Simulation summary

LaCuO2 (01-12) [R-3m] on top of NaMgAs (001) [P4/nmm]
functional: r2SCAN+rVV10
work per unit area to separate the interface into two free surfaces: 0.472 J/m2
shortest interatomic distance across the interface: 2.28 Å
interface dipole Δ: 0.374 eV

Rb2Te (110) [Fm-3m] on top of InP (110) [F-43m]
functional: r2SCAN+rVV10
work per unit area to separate the interface into two free surfaces: 0.537 J/m2
shortest interatomic distance across the interface: 2.99 Å
interface dipole Δ: -2.21 eV

Cu (100) [Fm-3m] on top of Ba2NF (10-14) [R-3m]
functional: r2SCAN+rVV10
remark: this method failed a lab check: work of separation
work per unit area to separate the interface into two free surfaces: 1.22 J/m2

P4/mmm TiAl(110) on I-42d CuAlTe2(110)
functional: r2SCAN+rVV10
remark: this method failed a lab check: work of separation
work per unit area to separate the interface into two free surfaces: 1.42 J/m2

In (101) [I4/mmm] on top of LaNi2 (111) [Fd-3m], lattice match 4
functional: r2SCAN+rVV10
work per unit area to separate the interface into two free surfaces: 2.32 J/m2
shortest interatomic distance across the interface: 2.53 Å
contact potential across the interface: 0.703 eV

Fm-3m Pd(110) on I-42d AgInTe2(110)
functional: r2SCAN+rVV10
remark: this method failed a lab check: work of separation
work per unit area to separate the interface into two free surfaces: 2.46 J/m2

ZnCl2 (010) [Pna21] on top of SiC (110) [F-43m]
functional: r2SCAN+rVV10
work per unit area to separate the interface into two free surfaces: 1.25 J/m2
shortest interatomic distance across the interface: 1.92 Å
interface dipole Δ: 0.185 eV

ScB2 (10-11) [P6/mmm] on top of Ru (10-10) [P63/mmc], lattice match 4
functional: r2SCAN+rVV10
work per unit area to separate the interface into two free surfaces: 5.02 J/m2
shortest interatomic distance across the interface: 1.99 Å
contact potential across the interface: -0.979 eV

TiS3 (10-1) [P21/m] on top of CoF2 (110) [P42/mnm]
functional: r2SCAN+rVV10
work per unit area to separate the interface into two free surfaces: 0.375 J/m2
shortest interatomic distance across the interface: 2.49 Å
interface dipole Δ: 0.0640 eV

LaRu2 (110) [Fd-3m] on top of Cu (110) [Fm-3m], lattice match 4
functional: r2SCAN+rVV10
work per unit area to separate the interface into two free surfaces: 3.36 J/m2
shortest interatomic distance across the interface: 2.47 Å
contact potential across the interface: -0.733 eV

SrCuAs (0001) [P63/mmc] on top of LaCuO2 (01-12) [R-3m]
functional: r2SCAN+rVV10
work per unit area to separate the interface into two free surfaces: 0.628 J/m2
shortest interatomic distance across the interface: 2.38 Å
interface dipole Δ: -0.339 eV

Co2FeAl (111) [Fm-3m] on top of Cu (111) [Fm-3m], lattice match 2
functional: r2SCAN+rVV10
work per unit area to separate the interface into two free surfaces: 3.43 J/m2
shortest interatomic distance across the interface: 2.28 Å
contact potential across the interface: -0.982 eV

SrO (100) [Fm-3m] on top of SnO2 (100) [P42/mnm]
functional: r2SCAN+rVV10
work per unit area to separate the interface into two free surfaces: 0.560 J/m2
shortest interatomic distance across the interface: 2.61 Å
interface dipole Δ: -1.91 eV

SrSn2As2 (0001) [R-3m] on top of PtCoO2 (0001) [R-3m]
functional: r2SCAN+rVV10
work per unit area to separate the interface into two free surfaces: 3.09 J/m2
shortest interatomic distance across the interface: 2.51 Å
contact potential across the interface: -1.56 eV

NbN (10-11) [P-6m2] on top of La (0001) [P63/mmc]
functional: r2SCAN+rVV10
work per unit area to separate the interface into two free surfaces: 2.59 J/m2
shortest interatomic distance across the interface: 2.81 Å
contact potential across the interface: 0.594 eV

Ag (111) [Fm-3m] on top of Ba3V2O8 (0001) [R-3m]
functional: r2SCAN+rVV10
remark: this method failed a lab check: work of separation
work per unit area to separate the interface into two free surfaces: 0.440 J/m2